Ta6RhIr in Pm-3 by DFT-r2SCAN → C11 501 GPa, C12 122 GPa, C44 96.8 GPa
BiCuS$_3$Sr in Cmcm, #63 by r2SCAN shifted to the HSE06 gap with spin–orbit coupling → long-wavelength index of refraction 2.93, ε$_∞$ 8.56, real part of the complex refractive index at 589 nm 3.60, optical anisotropy Δn in the long-wavelength limit 0.240, optical anisotropy Δn (589 nm) 0.768, direct absorption edge (α = 1 μm⁻¹) 1.79 eV
CmVO$_3$ in Pnma, #62 by r2SCAN+U → DOS effective mass m$_d$* of the conduction band 5.6 m_e, N$_c$ at 300 K 3.3e+20 per cm³, separation between the lowest conduction band and the next one of the same spin 0.00 eV, ΔE from CBM to opposite-spin CBM 1.05 eV, hole effective mass m$_p$* 3.9 m_e, m$_h$* (DOS) 2.8 m_e
Sr3Cu3Ga in C2/m by DFT-r2SCAN → plasma energy ħω_p 2.68 eV, √⟨v_F²⟩ 3.56 ×10⁵ m/s, ρλ 27.5 ×10⁻¹⁶ Ω m², smallest principal plasma frequency 1.79 eV, largest principal plasma frequency 3.07 eV, electrical resistivity times electron mean free path (ρ·λ) for transport along the best axis 22.0 ×10⁻¹⁶ Ω m²
Fe$_3$O$_3$Se$_2$Sr$_2$ in Pbam, #55 by DFT-r2SCAN → C11 119 GPa, C12 49.2 GPa, C13 92.7 GPa, C22 99.5 GPa, C23 59.9 GPa, C33 192 GPa
C$_{12}$H$_{16}$CdN$_2$O$_8$ in C2/m, #12 by r2SCAN+rVV10 → electron effective mass 2.90 m_e
Mg$_5$NbRh$_6$ in Cmmm, #65 by DFT-r2SCAN → V$_{zz}$(Nb) -0.81 ×10²¹ V/m², niobium electric field gradient (EFG) asymmetry parameter 0.27, size of the Nb NMR quadrupolar coupling C$_Q$ 6.25 MHz, highest pure quadrupole resonance frequency of niobium 1.03 MHz
CaAl2O4 in P21/m by DFT-r2SCAN → V$_{zz}$(Ca) 1.77 ×10²¹ V/m², calcium electric field gradient (EFG) asymmetry parameter 0.94, size of the Ca NMR quadrupolar coupling C$_Q$ 1.75 MHz, highest pure quadrupole resonance frequency of calcium 0.338 MHz
C$_4$H$_{12}$Cl$_2$PdS$_2$ in P2$_1$/c, #14 by DFT-HSE06 → computed minimum direct energy gap 3.63 eV, computed E$_g$ (with SOC) 3.54 eV
CoGe$_2$Hf in P4/nmm, #129 by DFT-r2SCAN → C11 208 GPa, C12 74.1 GPa, C13 102 GPa, C33 196 GPa, C44 93.0 GPa, C66 102 GPa
CoInS$_3$Ta in P2$_1$/m, #11 by DFT-r2SCAN → mean atoms-in-molecules (AIM) charge on Co 0.43 e, mean atoms-in-molecules (AIM) charge on In 0.70 e, mean atoms-in-molecules (AIM) charge on Ta 1.92 e, mean atoms-in-molecules (AIM) charge on S -1.02 e
C$_{14}$H$_{14}$Br$_4$Hg$_2$S$_2$ in C2/c, #15 by r2SCAN+rVV10 → mean atoms-in-molecules (AIM) charge on Hg 0.69 e, mean atoms-in-molecules (AIM) charge on C -0.06 e, mean atoms-in-molecules (AIM) charge on H 0.07 e, mean atoms-in-molecules (AIM) charge on S 0.04 e, mean atoms-in-molecules (AIM) charge on Br -0.41 e